DFT results

Calculations on an yttrium substitutional on zirconium in zircon-type ZrSiO4 (lowest-energy structure taken separately for each charge) with HSEsol (remark: the supercell may bias an open shell's anisotropy; not checked against measurements) yield a slope of the defect formation energy versus biaxial strain in the (001) plane (tensile positive) for charge state 0 of -140 meV/%, a lowest slope of formation energy vs. tensile strain among defect orientations, uniaxial stress along [100], charge 0 of -73 meV/% and a strain derivative of the defect formation energy for uniaxial stress along [100] (tensile strain positive), charge state 0, maximum over defect orientations of -59 meV/%.
With rev-vdW-DF2, we obtain for a layer of atomic N on the W(110) surface (5.3 N atoms per nm²) (remark: this method missed its lab check on pure metals) a mean adsorption energy per N atom (N taken from gaseous NH3 minus 3/2 H2, negative if exothermic) of -1.07 eV.
With optB88-vdW//rev-vdW-DF2, we obtain for the reaction MoO2Cl* → MoOCl* + O* on Mo(110) (remark: the same calculation in rev-vdW-DF2 missed its lab check) a forward barrier Ea,fwd, referenced to the adsorbed reactant of 0.36 eV.
With transition-state theory on optB88-vdW//r²SCAN+rVV10, we obtain for the reaction O-H* + MoCl5 → O-MoCl4* + HCl at a full inhibitor layer of dichlorodimethylsilane (bound by SiMe2Cl2 + H* → SiC2H6Cl* + HCl; 2.8 per nm²), less one molecule per cell, on amorphous SiO2 with 4.1 OH/nm² (1.45 nm² surface unit cell, gas-phase pressure of 10 Pa) (remark: not checked against measurements; one patch of a glass that a learned potential made; the slab has a lower form; with estimated vibrations) an Arrhenius activation energy of the reaction from the adsorbed state at 400 °C of 0.80 eV, a decadic logarithm of the rate coefficient in s⁻¹ for reaction out of the adsorbed state at 400 °C of 5.6, a log10 of the reverse rate constant in s⁻¹ at 400 °C of 6.4, an Ea,des of the gaseous product at 400 °C (Arrhenius) of 0.22 eV, a 400 °C desorption rate constant of the gaseous product, as log10(k/s⁻¹) of 12.7 and a log10 of the reaction probability at 400 °C of -5.6.
With harmonic transition-state theory on RPBE//rev-vdW-DF2, we obtain for the splitting of surface-bound Mo(NH)Cl into surface-bound Mo(NH) and one chlorine adatom on the (001) face of beta-Mo2N terminated by molybdenum and nitrogen (remark: the program warned about an electronic state) a log10 of the reverse rate constant in s⁻¹ at 300 °C, per site at unit coverages of 10.0.
Calculations on ZnO (P63mc, hexagonal) (wurtzite phase, under pure shear stress on the (10-10) plane in the [0001] direction) with RPBE (remark: the same calculation in r2SCAN missed its lab check; in r2SCAN an instability sets in before the peak; the crystal gives way abruptly) yield an ideal shear strength τ_max (first peak of true stress vs. strain) of 11.3 GPa.
Calculations on the reaction Fe(C6H6)(g) + e⁻ → Fe(g) + C6H6⁺(g) + 2e⁻ with CCSD(T)//ωB97X-D3(BJ) (remark: not checked against measurements; some of this molecule's thresholds have a large triples correction) yield a thermochemical threshold Eth(0 K) of 10.05 eV.
Calculations on the proton dissociation step [CeF(H2O)7]^3+ <=> [CeF(OH)(H2O)6]^2+ + H^+ in water with ωB97M-V/C-PCM//B3LYP-D4 with no outer waters and a literature proton hydration energy (remark: the same calculation in ωB97M-V/SMD missed its lab check) yield a pKa value at 25 °C of -16.2.
Calculations on Si–O bond cleavage in Si(OH)3-OSi(OH)3 (a cluster model of SiO2) by HF2⁻ in aqueous solution (no further explicit waters, etchant at 1 mol/L, associative path) with PBE0-D3(BJ)/SMD//B3LYP-D4 (remark: this method missed its lab check; with so few waters the separated reactants lie too high, so the etchant seems too reactive) yield a maximum Gibbs energy rise from the reactants or any minimum to a later transition state at 25 °C of 47.6 kJ/mol and a lg(k/s⁻¹) per bond from Eyring theory at 25 °C and c(etchant) = 1 mol/L of 4.4.
With RPBE on r²SCAN+rVV10 geometries, we obtain for one Na atom on a freestanding ML h-BN membrane with a tetra-vacancy (B site and its three nearest-neighbour sites empty) (remark: the same calculation in r2SCAN+rVV10 missed its lab check) a binding energy at the global-minimum site with respect to the free atom, positive if bound of 0.29 eV, a relative energy of the permeation transition state (reference: isolated atom) of 0.37 eV, a ΔE at the most stable site, relative to an adatom on the defect-free sheet of -0.31 eV and an energy at the top of the pass-through path measured from the adatom state on the pristine monolayer of 0.35 eV.
With RPBE at r²SCAN's lattice, we obtain for a defect pair of antisite silicon on the carbon sublattice and a chlorine substitutional on carbon in 4H-SiC (4H polytype, charge +3, C1 symmetry, local vibrational mode: the 2nd highest of 2, in a phonon gap) (remark: its lab check passed, but had no case like this) a harmonic vibrational frequency of 677 1/cm.
Calculations on the splitting by F⁻, with water as the solvent, of the Nb–N bond in the NbO(OH)2-NHNbO(OH)2 cluster used to model the oxidised surface of a nitride of niobium (3 added explicit waters, c(etchant) = 1 mol/L, via initial addition of the new group to the metal) with ωB97M-V/SMD//B3LYP-D4 (remark: this method missed its lab check; the vibrations don't confirm a saddle; includes the metal's uptake of water; the metal may hold too few waters; forms with a further bridge, which can be much lower, were left out) yield an electronic energy of the niobium–nitrogen bond cleavage transition state (TS2) referenced to the infinitely separated reactants of -133.4 kJ/mol.
With r²SCAN ΔSCF, we obtain for a defect pair of a silicon substitutional on hafnium and a carbon substitutional on oxygen in monoclinic HfO2 (charge +2, on the O site with 3 Hf at 2.04 to 2.14 Å, atom: Hf with 6 O at 2.04 to 2.27 Å and 1 C at 2.41 Å, 2.2 Å from the defect) (remark: such values missed their lab check, which had only other elements; the frozen core may make Hf's shifts 10 to 20% too large) a binding-energy shift of the Hf 4f photoemission peak from its position in the defect-free material of 0.05 eV, an initial-state Hf 4f binding-energy shift with respect to the pristine crystal of 0.23 eV and a screening contribution to the Hf 4f binding-energy shift with respect to the pristine crystal of -0.18 eV.
With optB86b-vdW on r²SCAN geometries, we obtain for tantalum diffusing by the vacancy mechanism in Al3Sc (Pm-3m, cubic) (Al-site species + V_Al pair, chemical-potential range cut off by elemental precipitation or spontaneous vacancies, stability against other compounds not imposed) (remark: the same calculation in r2SCAN missed its lab check; sensitive to the numerical settings; diffusion in real samples may be far faster) an activation energy for diffusion including vacancy formation in the aluminum-rich limit of 2.79 eV and an activation energy for diffusion including vacancy formation in the scandium-rich limit of 2.15 eV.
With r²SCAN-D4//ωB97X-D3(BJ), we obtain for gaseous OsS (name: osmium monosulfide) (remark: not checked against measurements; a ground state's spin is unsure) an adiabatic ionization potential of 8.06 eV.
Calculations on S adsorbed on clean RuAl(110), coverage 4.0 nm⁻² (1.00 nm^2 surface supercell) with r²SCAN+rVV10 (remark: from a provisional projection; r2SCAN+rVV10's magnetism here may be an artefact) yield a mean S-Ru ICOHP (added S bonded to 1 Al and 2 Ru) of -3.45 eV, a mean S-Ru bond order ICOBI (added S bonded to 1 Al and 2 Ru) of 0.59, a mean S-Al ICOHP (added S bonded to 1 Al and 2 Ru) of -4.03 eV and a mean S-Al bond order ICOBI (added S bonded to 1 Al and 2 Ru) of 0.53.